1. AgCuNiAl (F-43m), neutral copper vacancy (V_Cu), 32-atom cell: PBE near-Fermi-level density of states (DOS, window half-width ≈ 0.4 eV) 0.433 states/eV per atom